At the r2SCAN level, cubic Ta4Fe4BiSb3 in P-43m shows a formation energy referenced to the F-43m phases of TaFeSb and TaFeBi of 4.087 meV atom⁻¹.